[rev-vdW-DF2] clean nickel (111) surface, ordered monolayer of the phosphonic acid C10H6F17O3P (R-PO(OH)2 → RPO3H* + ½ H2, R = 1H,1H,2H,2H-perfluorodecyl), 2.75 × 10¹⁴ molecules/cm², 1 per cell (remark: this kind of calculation missed its lab check; such changes were mostly too negative): coating-induced work function change = -0.03 eV
[rev-vdW-DF2] clean wz-ZnO(101̄0) surface, ordered monolayer of the phosphonic acid C12H24F3O3P (R-PO(OH)2 → RPO3H* + H*, R = 12,12,12-trifluorododecyl, H* on a surface anion), 2.98 × 10¹⁴ molecules/cm², 1 per cell (remark: this kind of calculation missed its lab check; such changes were mostly too negative): work function shift ΔΦ on coating (vacuum-level step, excluding band bending) = 0.09 eV
[BEEF-vdW on rev-vdW-DF2 geometries] bare rutile TiO₂(110), ordered monolayer of the carboxylic acid C12H24O3 (R-COOH → RCOO* + H*, R = 11-hydroxyundecyl, H* on a surface anion), 5.23 × 10¹⁴ molecules/cm², 2 per cell (remark: this kind of calculation missed its lab check; sensitive to the slab's thickness; such changes were mostly too negative; not every molecule is bonded to the surface; protons moved, so the layer isn't quite the equation's product): work function shift ΔΦ on coating (vacuum-level step, excluding band bending) = -2.41 eV
[r2SCAN+rVV10 on rev-vdW-DF2 geometries] clean rhodium (111) surface, ordered monolayer of the thiol C12H10S (R-SH → RS* + ½ H2, R = biphenyl-4-yl), 3.22 × 10¹⁴ molecules/cm², 1 per cell (remark: this kind of calculation missed its lab check; such changes were mostly too negative): coating-induced work function change = -1.49 eV
[optB88-vdW on rev-vdW-DF2 geometries] bare Ta(110), ordered monolayer of the amine C4H11N (R-NH2 → RNH2*, R = butyl), 3.72 molecules per nm², 2 per cell (remark: this kind of calculation missed its lab check; such changes were mostly too negative; noisy by about 0.05 eV): coating-induced work function change = -2.59 eV